{"compound": "Zr4SnSe8", "space_group": "R-3m", "method": "r²SCAN+rVV10", "lightness in the CIE L*a*b* color space": 69, "redness (a*)": -5, "CIE b*": 8, "chroma C*": 9}
{"compound": "Pt2RhSb", "space_group": "Cmmm", "method": "r2SCAN", "density of states at the Fermi level with spin-orbit coupling [per eV per atom]": 0.34}
{"compound": "Rb4AgCl6", "space_group": "P4/mnc", "method": "r²SCAN+rVV10 shifted to the HSE06 gap", "long-wavelength refractive index": 1.81, "clamped-ion dielectric permittivity ε(∞)": 3.28, "optical constant n at 589 nm": 2.15, "birefringence Δn at long wavelengths": 0.057, "double refraction for 589 nm light": 0.168, "direct absorption edge (α = 1 μm⁻¹) [eV]": 1.42}
{"compound": "CoIr2Ga4", "space_group": "R-3m", "method": "r2SCAN", "formation energy per atom [eV per atom]": -0.39}
{"compound": "C12H11NO3", "space_group": "Pc", "method": "r²SCAN+rVV10", "energy above the ground-state hull [meV/atom]": 183, "atomisation energy per atom [eV per atom]": 5.13, "volumetric mass density [g/cm^3]": 1.44}
{"compound": "LaAuZn", "space_group": "P-6m2", "method": "r2SCAN", "bulk elastic modulus [GPa]": 71}
{"compound": "BaMg2PdZn", "space_group": "P4/mmm", "method": "r2SCAN", "interband part of Im ε(ω) at a photon energy of 0.5 eV": 23, "interband part of Im ε(ω) at a photon energy of 0.75 eV": 10, "interband part of Im ε(ω) at a photon energy of 1 eV": 6.3, "interband part of Im ε(ω) at a photon energy of 1.25 eV": 8.9, "interband part of Im ε(ω) at a photon energy of 1.5 eV": 11, "interband part of Im ε(ω) at a photon energy of 2 eV": 13}
{"compound": "C6H10N2O2", "space_group": "P-1", "method": "r²SCAN+rVV10", "mean C Bader volume [Å³]": 7.3, "mean H Bader volume [Å³]": 5.4, "mean O Bader volume [Å³]": 16.9, "mean N Bader volume [Å³]": 13.6}
{"compound": "C14H12ClNO3S", "space_group": "P-1", "method": "r²SCAN+rVV10 shifted to the HSE06 gap", "n at 589 nm along the indicatrix axis 40° from the crystallographic c axis": 1.67, "refractive index at 589 nm in a direction 43° from the b axis": 1.85, "refractive index at 589 nm for light polarized at 39° to a": 1.92}
{"compound": "Ba7Ir(BO3)6", "space_group": "R-3", "method": "r2SCAN", "mean Ba Bader volume [Å³]": 24.0, "mean Ir Bader volume [Å³]": 12.9, "mean B Bader volume [Å³]": 1.7, "mean O Bader volume [Å³]": 15.5}
{"compound": "Ba8P5H", "space_group": "I-4", "method": "r²SCAN+rVV10", "energy above the ground-state hull [meV/atom]": 7, "atomisation energy per atom [eV per atom]": 3.91, "volumetric mass density [g/cm^3]": 4.58}
{"compound": "Fe3Ni13", "space_group": "Amm2", "method": "r2SCAN", "electron occupation of the 3d subshell per iron atom": 6.6, "occupied Fe 3d band centre relative to EF [eV]": -3.34, "electron occupation of the 3d subshell per nickel atom": 8.8, "occupied Ni 3d band centre relative to EF [eV]": -2.37}